Simulation summary

At the ωB97M-V//ωB97X-D3(BJ) level, the gas-phase dissociative electron attachment e⁻ + ScO(OH) → ScO + OH⁻ (remark: not checked against measurements) shows a 0 K thermochemical threshold energy of 3.08 eV.

At the PBE0-D3(BJ)//ωB97X-D3(BJ) level, the gas-phase dissociative ionization e⁻ + GaH3(py) → GaH2(py)⁺ + H + 2 e⁻ (py: pyridine) (remark: not checked against measurements) shows a 0 K thermochemical threshold energy of 8.45 eV.

At the r2SCAN-D4//ωB97X-D3(BJ) level, the gas-phase dissociative ionization e⁻ + Ge(dmamp)2 → Ge(dmamp)⁺ + dmamp + 2 e⁻ (dmamp: 1-dimethylamino-2-methyl-2-propoxo) (remark: not checked against measurements) shows a 0 K thermochemical threshold energy of 8.98 eV.

At the PBE0-D3(BJ)//ωB97X-D3(BJ) level, the gas-phase ion-pair formation e⁻ + SeMeBr → SeBr⁻ + CH3⁺ + e⁻ (remark: not checked against measurements) shows a 0 K thermochemical threshold energy of 10.16 eV.

According to ωB97M-V//ωB97X-D3(BJ), the gas-phase dissociative ionization e⁻ + RuCpMe → RuCp⁺ + CH3 + 2 e⁻ (remark: not checked against measurements) has a 0 K thermochemical threshold energy of 8.62 eV.

At the r2SCAN-D4//ωB97X-D3(BJ) level, the gas-phase ion-pair formation e⁻ + MoCl(NMe2) → MoCl⁺ + NMe2⁻ + e⁻ (remark: not checked against measurements) shows a 0 K thermochemical threshold energy of 10.81 eV.

At the ωB97M-V//ωB97X-D3(BJ) level, the gas-phase dissociative ionization e⁻ + Te(SiH3)2 → Te(SiH3)⁺ + SiH3 + 2 e⁻ (remark: not checked against measurements) shows a 0 K thermochemical threshold energy of 11.21 eV.

According to CCSD(T)//ωB97X-D3(BJ), the gas-phase dissociative electron attachment e⁻ + SnMe3(SiH3) → SnMe2(SiH3)⁻ + CH3 (remark: not checked against measurements) has a 0 K thermochemical threshold energy of 0.97 eV.